Simulation summary

TlGdZnS3 (space group Cmcm) by HSE06 → computed energy band gap 3.2 eV
Tl2U3SbO12 (space group C2/m) by HSE06 → computed energy band gap 2.9 eV